First-principles data

dried amorphous SiO2, with strained, exposed Si and 1.4 free OH per nm², reaction C6H6N* + H2 → aniline + H* at a full inhibitor layer of aniline (bound by aniline → C6H6N* + H*; 1.4 per nm²), 1.45 nm² cell, gas at 10 Pa by transition-state theory on ωB97M-V//r²SCAN+rVV10 (remark: r2SCAN+rVV10 missed its lab check on layers' densities and losses; one patch of a glass that a learned potential made; the slab has a lower form) -> Ea for desorption of the gaseous product (Arrhenius, 250 °C) 0.47 eV, 250 °C desorption rate constant of the gaseous product, as log10(k/s⁻¹) 11.4
amorphous HfO2 with 6.7 OH per nm², reaction O-H* + LaCp3 → O-La(C5H5)2* + CpH (LaCp3 = tris(cyclopentadienyl)lanthanum), 1.19 nm² cell, gas at 10 Pa by transition-state theory on optB88-vdW//r²SCAN+rVV10 (remark: not checked against measurements; one patch of a glass that a learned potential made) -> Ea for desorption of the gaseous product (Arrhenius, 250 °C) 0.46 eV, 250 °C desorption rate constant of the gaseous product, as log10(k/s⁻¹) 11.9
amorphous Si3N4 with 4.3 NH2 and 4.3 NH per nm², carrying the product of N-H* + Ru(acac)3 → N-Ru(acac)2* + Hacac, reaction Ru(acac)2* + H2 → RuH(acac)* + Hacac, in-plane cell area 2.33 nm², pressure of the gas 10 Pa by transition-state theory on HSE06-D3(BJ)//r²SCAN+rVV10 (remark: not checked against measurements; its edge-sharing tetrahedra may be unusually reactive; one patch of a glass that a learned potential made; the slab has a lower form) -> Ea for desorption of the gaseous product (Arrhenius, 250 °C) 0.82 eV, 250 °C desorption rate constant of the gaseous product, as log10(k/s⁻¹) 9.5